At the HSE06 level, ordered Zn₀.₂₅Cd₀.₇₅Se (I4̄2m, tetragonal) (remark: doubtful: it includes the strain energy of another functional's geometry) shows an enthalpy of mixing ΔH_mix from the P4/nmm end members ZnSe and CdSe of 19.74 meV/atom.

According to PET-OMat-S (machine-learned potential), CoNiB₂ (Pmn2₁, orthorhombic) has a ΔH_f of -0.31 eV per atom.

At the LDA level, Vac(Ga)⁰ (site 1 of 2) in InGa₅Al₂N₈ (I4̄m2, tetragonal) (32-atom cell) shows a M_tot per cell of 0.945 μB and a maximum local spin moment of 0.430 μB.

According to PET-OMAD-S (machine-learned potential), Pb₄S₂SeTe (R3m, rhombohedral) has an elastic tensor component C44 of 43.46 GPa, a Voigt-Reuss-Hill Poisson ratio ν_VRH of 0.287, a longitudinal sound velocity v_l (polycrystalline) of 3.158 km/s, a shear sound speed (polycrystalline) of 1.725 km/s and a Debye temperature derived from elastic moduli of 188.2 K.

According to r2SCAN+D3(BJ), WS3 (P4/ncc) has a cell length a of 5.799 Å, a c of 11.38 Å, a density of 4.862 g/cm^3, an average nearest-neighbour interatomic distance of 2.188 Å and a mean separation ⟨d⟩ between tungsten and its 5 closest neighbors of 2.287 Å.

According to PBEsol, PtPdSi₂ (Pmn2₁, orthorhombic) has a density of states within about 0.2 eV of the Fermi energy of 0.254 states/eV per atom.

At the PBE level, a (0001) slab of heazlewoodite (nickel subsulfide) (7.1 Å film) shows an average nearest-neighbour interatomic distance of 2.215 Å, a separation of the film's two opposite outermost atomic planes of 6.156 Å and a shortest interatomic distance of 2.178 Å.

According to optB88-vdW, the (001) surface of ZrTi4N5 (Immm) (15.2 Å film) has a vacuum work function of 3.37 eV.

According to PBE, a sheet of HfTeSe (remark: doubtful: the cell and its end members may not have kept one structure) has an E_mix (reference: HfSe₂ and HfTe₂ sheets of the same type) of 8.376 meV/atom.

At the PET-MAD-S 1.6 (machine-learned potential) level, RePtS₂Te₂ (Imm2, orthorhombic) shows a lowest optical phonon frequency at Γ (imaginary shown as negative) of 45.56 cm^-1.

According to PBE0@PBE, the (100) surface of Cd3SSeTe (Imm2) (4.4 Å film) has a computed VBM–CBM gap of 3.08 eV.

At the rVV10 level, Moᵢ⁰ in TiMoS₂Se₂ (P3m1, trigonal) (24-atom cell) shows a displacement d_max of the most displaced host atom of 3.034 Å.

At the HSE06@PBE level, Vac(O)⁰ in tetragonal hafnium oxide (24-atom cell) shows a computed largest spacing between adjacent energy levels near the Fermi level of 3.550 eV and a computed gap between the highest occupied and lowest unoccupied levels of 2.315 eV. When undoped HfO2 (amorphous) is measured, the band gap is 5.7 eV (electron energy loss spectroscopy).

At the LDA level, In(Al)⁰ in ordered In₀.₅Al₀.₅Sb (P4̄m2, tetragonal) (32-atom cell, from the pure elements) (remark: doubtful: it includes the strain energy of another functional's geometry) shows a ΔE_f of 0.08 eV.

According to AM05, Zn substituting for Al (4-fold site) in a sheet of CuAl2S4 (1 in 8) (remark: doubtful) has a vacuum work function of 6.62 eV.

According to PBEsol, a (110) film of ScAu₂In (about 7 Å thick, with Ag for the outermost Au) has a vacuum work function of 4.28 eV.